Computed values

We ran r²SCAN+rVV10 on the (100) surface plane of PdHg2Sn (space group Cmce) and found that its specific surface energy is 0.6 J/m². When the (201) surface plane of FrMoO3F (space group P4bm) is calculated with r²SCAN+rVV10, the specific surface energy is 0.4 J/m².